Calculated properties

With r²SCAN, we obtain for an NbOI2-type monolayer of HfOI2 (relaxed from a polar start) (remark: not checked against measurements; it has no polar well) a lattice parameter along the metal-oxygen chain axis of 3.963 Å, a halogen-bridged lattice constant of 8.225 Å, a distance between the top and bottom atomic planes of 4.14 Å and a metal-metal distance alternation across the halogen bridges, long minus short of 0.000 Å.
With r2SCAN+rVV10, we obtain for the NbOI₂-type TaOBr₂ monolayer (structure relaxed starting from a polar configuration) (remark: it has no polar well) a lattice parameter along the metal-oxygen chain axis of 3.839 Å, a halogen-bridged lattice constant of 6.933 Å and a metal-metal distance alternation across the halogen bridges, long minus short of 1.026 Å.
Calculations on monolayer NbOI₂ in the NbOI₂-type structure (under +4% uniaxial strain along the halogen-bridged direction, M–O chain axis clamped, relaxed from polar starting geometry) with r2SCAN+rVV10 (remark: not checked against measurements) yield a lattice parameter along the metal-oxygen chain axis of 3.894 Å, a halogen-bridged lattice constant of 7.812 Å, a distance between the top and bottom atomic planes of 4.52 Å, a metal-metal distance alternation across the halogen bridges, long minus short of 1.322 Å, an in-plane polarization P_2D of 106 pC/m and an effective charge per metal atom averaged over the polar displacement of 9.6 e.
Calculations on the NbOI₂-type HfOF₂ monolayer (structure relaxed starting from a polar configuration) with PBEsol (remark: not checked against measurements; it has no polar well) yield a lattice parameter along the metal-oxygen chain axis of 3.937 Å, a halogen-bridged lattice constant of 6.621 Å, a distance between the top and bottom atomic planes of 2.57 Å and a metal-metal distance alternation across the halogen bridges, long minus short of 0.000 Å.